Simulation summary

Q: What does DFT (PBE) give for Co<sub>4</sub>HfSi<sub>4</sub>Zr in C2/m, monoclinic?
A: The density of electronic states g(E) within roughly 0.2 eV on either side of the Fermi level is 0.527 states/eV per atom.

Task: estimate the revTPSS result for iron platinum in Pm-3m, cubic (remark: not the ground state).
Answer: density of electronic states g(E) within roughly 0.2 eV on either side of the Fermi level 1.208 states/eV per atom, mean carrier speed at the Fermi energy 3.467 10⁵ m/s, DOS spin polarization near E<sub>F</sub> -77.69 % and maximum local spin moment 3.015 μB
Experiment gives FePt (CuAuI type, P4/mmm) an ordered moment of 2.8 μB (for Fe, 300 K, atomically ordered).